According to WC, Al3Ga3S6TeSe2 in Cm (remark: doubtful: it includes the strain energy of another functional's geometry) has a formation energy referenced to the Cm phases of AlGaS2Se and AlGaS2Te of 1.861 meV per atom.